Computed values

Task: estimate the hybrid DFT (HSE06) result for calcium aluminum oxide (CaAl$_{2}$O$_{4}$) in #227.
Answer: computed energy band gap 6.0 eV

Task: estimate the DFT (r2SCAN) result for α-SnO.
Answer: computed E$_{P}$ at the smallest direct gap 1.49 eV

Task: estimate the DFT (r2SCAN) result for tetragonal LaOCl.
Answer: formation enthalpy -3.5 eV per atom
Experiment gives LaOCl (P4/nmm) a formation enthalpy of -1011 kJ/mol, or -3.493 eV/atom.

Task: estimate the r2SCAN+rVV10 result for BaSnS2 in Pmn21.
Answer: formation enthalpy -1.4 eV per atom

Task: estimate the r2SCAN+rVV10 result for Ba$_{3}$Zr$_{2}$Se$_{3}$S$_{4}$ in #139.
Answer: mean atomic volume 28 Å³/atom

Task: estimate the hybrid DFT (HSE06) result for VSbO5 in P21/m.
Answer: computed energy band gap 3.7 eV

Task: estimate the r2SCAN+rVV10 result for bismuth tin telluride (Bi$_{2}$Sn$_{2}$Te$_{5}$) in #164.
Answer: computed energy band gap 0.6 eV

Q: What does DFT (r2SCAN) give for NaLiSn2Sb2 in P-3m1?
A: The formation enthalpy is -0.3 eV per atom.

Task: estimate the GW (G₀W₀@r2SCAN) result for LuCdCCl in #164 (start: r²SCAN).
Answer: computed energy band gap 2.2 eV

Q: What does hybrid DFT (HSE06) give for beta-Si$_{3}$N$_{4}$ in #176?
A: The computed energy band gap is 5.8 eV.
Measurements on Si3N4 (amorphous) find a band gap of 5.0 eV (298 K).

Q: What does DFT (r2SCAN) give for AuSiAs in #160?
A: The formation enthalpy is -0.1 eV per atom.

Task: estimate the hybrid DFT (HSE06) result for CsBiSbF$_{7}$ in #1.
Answer: computed energy band gap 5.4 eV

Task: estimate the DFT (r2SCAN) result for sodium lanthanum copper antimonide (NaLaCu$_{2}$Sb$_{2}$) in #164.
Answer: mean atomic volume 24 Å³/atom

Task: estimate the r2SCAN+rVV10 result for AgNbSeS in #166.
Answer: formation enthalpy -0.8 eV per atom

Task: estimate the r2SCAN+rVV10 result for CsBrCl$_{4}$ in #2.
Answer: net magnetic moment μ 0.0 μ_B/atom

Task: estimate the r2SCAN+U result for Sr$_{2}$Fe$_{2}$F$_{10}$·H$_{2}$O in #64.
Answer: formation enthalpy -3.0 eV per atom

Task: estimate the DFT (r2SCAN) result for scandium beryllium phosphide (Sc$_{3}$Be$_{8}$P$_{8}$) in #12.
Answer: mean atomic volume 15 Å³/atom

Q: What does r2SCAN+rVV10 give for K$_{2}$Na(BF$_{4}$)$_{3}$ in #5?
A: The computed energy band gap is 8.4 eV.

Q: What does DFT (r2SCAN) give for intermetallic YPdGa in #62?
A: The charge-current spin polarization P$_{j}$ (majority spin positive) is 0.0 %, the minimum plasma frequency over all directions is 3.08 eV, the free-carrier plasma frequency along the direction where it is highest is 4.12 eV, the ρ$_{0λ}$ is 16.0 10⁻¹⁶ Ω m², the minimum ρλ over the transport axes is 13.4 10⁻¹⁶ Ω m² and the ρλ along the worst axis is 25.0 10⁻¹⁶ Ω m².

Task: estimate the PBE, for the best-conducting or the mean polarisation result for MgCu2-type BaPt$_{2}$ (wavelength: 633, thickness: 10).
Answer: energy ħω_pl of the lowest plasma resonance (highest-conductivity or mean polarisation) 11.10 eV

Q: What does r2SCAN+D4 give for ZrPO$_{3}$N in #9?
A: The net magnetic moment μ is 0.0 μ_B/atom.

Q: What does r2SCAN+rVV10 give for Zr$_{2}$BBr$_{2}$ in #166?
A: The charge-current spin polarization P$_{j}$ (majority spin positive) is 0.0 %, the rms Fermi velocity is 6.51 10⁵ m/s, the minimum plasma frequency over all directions is 0.56 eV, the ρ$_{0λ}$ is 25.0 10⁻¹⁶ Ω m², the minimum ρλ over the transport axes is 16.8 10⁻¹⁶ Ω m² and the free-carrier plasma frequency along the direction where it is highest is 4.37 eV.

Task: estimate the Boltzmann equation in r2SCAN result for Cs$_{2}$LiPS$_{4}$ in #15 (temperature: 300).
Answer: r²SCAN-calculated mean κ$_{ph}$ at 300 K 0.55 W/m·K, lattice contribution to the thermal conductivity along the least conducting axis at 300 K, calculated by solving the BTE with the r²SCAN functional 0.40 W/m·K, ratio of maximum to minimum directional lattice thermal conductivity at 300 K from the Boltzmann transport equation with the r2SCAN functional 1.77, r2SCAN Boltzmann-equation mean phonon linewidth relative to frequency at 300 K 5.2 % and off-diagonal fraction κ$_{OD}$/κ$_{L}$ at 300 K (BTE, r2SCAN) 19 %

Q: What does r2SCAN+rVV10 give for potassium zinc telluride (K$_{2}$ZnTe$_{2}$) in #72?
A: The formation enthalpy is -1.0 eV per atom.

Q: What does DFT-PBEsol give for nickel antimonide (Ni$_{3}$Sb) in #139?
A: The ρ(300 K) is 14 μΩ-cm.

Task: estimate the DFT-PBEsol result for Ba2GaSiC6 in P-6m2.
Answer: formation enthalpy -0.3 eV per atom

Task: estimate the r2SCAN+rVV10, from the Fermi surface result for intermetallic V$_{2}$ZnGa$_{4}$ in #127.
Answer: average plasma frequency 1.51 eV

Q: What does r2SCAN+rVV10 give for ZnAl2SiP4 in Pc?
A: The ρ is 2.87 g/cm³, the decomposition energy (negative if stable) is 18 meV/atom and the cohesive energy of the solid is 4.07 eV per atom.

Q: What does DFT (r2SCAN) give for SnTaO$_{3}$F in #33?
A: The mean atomic volume is 14 Å³/atom.

Q: What does DD-r2SCANH with spin-orbit coupling give for lithium radium bromide (LiRaBr$_{3}$) in #221?
A: The computed energy band gap is 5.9 eV.

Task: estimate the DFT-PBEsol result for intermetallic NbPdAu in #44.
Answer: ρ 13.72 g/cm³ and N(E$_{F}$) 0.50 per eV per atom

Q: What does r2SCAN+rVV10 give for PbSn2Br6 in C2/m?
A: The mean atomic volume is 32 Å³/atom.